## FrAsH (space group C2/m), neutral Fr vacancy, 36-atom cell, from the pure elements
GGA-PBEsol results
formation energy: 1.39 eV

## Ba3SrCa2O6 (space group P-62m)
SevenNet-0 (machine-learned potential) results
shear modulus (Hill average): 29.34 GPa
Young's modulus (Hill average): 77.74 GPa
highest zone-centre vibration of the computed cell: 429.8 cm⁻¹
energy of mixing from BaSrO2 and BaCaO2 in the P-6m2 structure: 1.550 meV/atom
Poisson's ratio (Hill average): 0.325
longitudinal speed of sound in a polycrystal: 4.723 km/s

## HfTiVSi2Ge (space group Pmmn, #59)
PET-OMat-S (machine-learned potential) results
highest zone-centre vibration of the computed cell: 375.7 cm⁻¹

## BaSbSe2F (space group P21/c, #14), two-dimensional crystal, N = 2 layers
r²SCAN+D3(BJ) results
mean electron effective mass: 0.28 m_e

## LiFeN (space group Pmn21), (100) surface, 5.7 Å film
N12 results
net magnetic moment: 0.29 μB/atom

## europium copper antimonide EuCuSb (space group P63/mmc, #194), neutral Sb self-interstitial (Sb_i), 24-site supercell
r²SCAN results
remark: doubtful: the average over energy may be far from the value at the Fermi level itself, and can even change the other way
density of states within about 0.4 eV of the Fermi level: 2.129 states/eV per atom
spin polarisation near the Fermi level: 94.20 %

## Ga2SiS (space group I-42d, #122), In dopant on a Ga site (InGa), on 1 of 20 sublattice sites
HSE results
remark: doubtful: it includes the strain energy of another functional's geometry
substitution energy: 0.33 eV

## gold bismuth oxide AuBiO2 (space group P21/m, #11), (110) surface, 9.2 Å thick film
GGA-PBEsol results
ionization energy: 5.56 eV